{"formula": "Ag1 Li2 Na1 Rb4 Te4", "sg": "I-42m", "xc": "PET-MAD-S 1.6 (machine-learned potential)", "S-wave velocity of the polycrystalline material [km/s]": 1.624, "θD^el [K]": 166.8}
{"formula": "intermetallic HfTa2Rh3Zn6", "sg": "Cmm2", "xc": "r2SCAN", "S-wave velocity of the polycrystalline material [km/s]": 2.345, "θD^el [K]": 316.4}
{"formula": "Ag6P2Te7S", "sg": "Pm", "xc": "PET-OMat-S (machine-learned potential)", "S-wave velocity of the polycrystalline material [km/s]": 1.446, "θD^el [K]": 156.1}
{"formula": "intermetallic ScTi3Co2Ni6", "sg": "Cm", "xc": "SevenNet-l3i5 (machine-learned potential)", "S-wave velocity of the polycrystalline material [km/s]": 2.908, "θD^el [K]": 417.4}